Calculated properties

wurtzite AlN [P63mc], Pd on Al's site, charge -3, no free-carrier scattering, 1e20 defects/cm³, averaged over directions by PBEsol (partly with r²SCAN force constants) + T-matrix and Boltzmann transport (remark: the same calculation in r2SCAN missed its lab check on dopants that give free carriers; from a small supercell, whose images affect the defect strongly; rough, as an atom is too loosely held to be harmonic) → lattice thermal conductivity at room temperature with defect scattering from the mass difference only 136 W m⁻¹ K⁻¹
ZnO, Ce(Zn), charge state +2, free-carrier scattering neglected, defect concentration 1 × 10²⁰ cm⁻³, directionally averaged by HSE06 (partly with r²SCAN force constants) + T-matrix and Boltzmann transport (remark: the same calculation in r2SCAN missed its lab check on dopants that give free carriers; the defect's scattering is probably a little low) → κph at room temperature for a 20 nm phonon-boundary scattering length 8.15 W m⁻¹ K⁻¹, κph at room temperature for a 100 nm phonon-boundary scattering length 13.0 W m⁻¹ K⁻¹, κph at room temperature for a 1000 nm phonon-boundary scattering length 17.8 W m⁻¹ K⁻¹
monoclinic ZrO2, Si(Zr), 1 x 10^20 uncharged defects per cm³, silicon relaxed away from the ideal site, mean over crystal directions by PBEsol (partly with r²SCAN force constants) + T-matrix and Boltzmann transport (remark: the same calculation in r2SCAN missed its lab check; the host's anharmonic force constants fit less well than usual) → κph at room temperature for a 20 nm phonon-boundary scattering length 4.29 W m⁻¹ K⁻¹, κph at room temperature for a 100 nm phonon-boundary scattering length 5.94 W m⁻¹ K⁻¹, κph at room temperature for a 1000 nm phonon-boundary scattering length 7.68 W m⁻¹ K⁻¹
bixbyite In2O3 [Ia-3, No. 206], Gd(In), indium site of C2 point symmetry, uncharged, [defect] = 1 × 10²⁶ m⁻³ by HSE06 (partly with r²SCAN force constants) + T-matrix and Boltzmann transport (remark: the same calculation in r2SCAN missed its lab check) → lattice thermal conductivity at room temperature with defect scattering from the mass difference only 12.5 W m⁻¹ K⁻¹, κ_lat at room temperature with the defect modeled as a pure force-constant perturbation 12.6 W m⁻¹ K⁻¹
GaP, Cl(P), 1×10²⁰ cm⁻³ neutral defects, Cl displaced from the lattice site after relaxation by HSE06 (partly with r²SCAN force constants) + T-matrix and Boltzmann transport (remark: the same calculation in r2SCAN missed its lab check; rough, as an atom is too loosely held to be harmonic) → κph at room temperature for a 20 nm phonon-boundary scattering length 5.34 W m⁻¹ K⁻¹, κph at room temperature for a 100 nm phonon-boundary scattering length 9.15 W m⁻¹ K⁻¹, κph at room temperature for a 1000 nm phonon-boundary scattering length 13.1 W m⁻¹ K⁻¹
rutile GeO2, oxygen vacancies, neutral defects, 1 × 10²⁰ cm⁻³, directionally averaged by PBEsol (partly with r²SCAN force constants) + T-matrix and Boltzmann transport (remark: the same calculation in r2SCAN missed its lab check; a lower structure may have been missed; this charge state may not be the stable one) → κph at room temperature for a 20 nm phonon-boundary scattering length 11.7 W m⁻¹ K⁻¹, κph at room temperature for a 100 nm phonon-boundary scattering length 18.3 W m⁻¹ K⁻¹, κph at room temperature for a 1000 nm phonon-boundary scattering length 25.1 W m⁻¹ K⁻¹
alpha-Ga2O3 [R-3c, No. 167], Mg(i), q = +2, without phonon-carrier scattering, orientational average by HSE06 (partly with r²SCAN force constants) + T-matrix and Boltzmann transport (remark: the same calculation in r2SCAN missed its lab check on dopants that give free carriers; the defect's scattering is probably a little low) → lattice thermal conductivity κL (300 K, 1e17 defects/cm³) 14.7 W m⁻¹ K⁻¹, lattice thermal conductivity κL (300 K, 1e18 defects/cm³) 14.7 W m⁻¹ K⁻¹, κph (T = 300 K, n_def = 1 × 10¹⁹ cm⁻³) 14.3 W m⁻¹ K⁻¹, κL at room temperature with 1 × 10²⁰ defects/cm³ 12.1 W m⁻¹ K⁻¹, lattice part of the thermal conductivity at room temperature with 1 × 10²¹ defects per cm³ 6.95 W m⁻¹ K⁻¹
monoclinic HfO2 [P21/c, No. 14], Co(Hf), charge state -2, 3 unpaired electrons, free-carrier scattering neglected, defect concentration 1 × 10²⁰ cm⁻³, directionally averaged by HSE06 (partly with r²SCAN force constants) + T-matrix and Boltzmann transport (remark: the same calculation in r2SCAN missed its lab check on dopants that give free carriers; leaves out scattering by the defect's spin or reorientation; the host's anharmonic force constants fit less well than usual) → lattice thermal conductivity at room temperature with defect scattering from the mass difference only 12.4 W m⁻¹ K⁻¹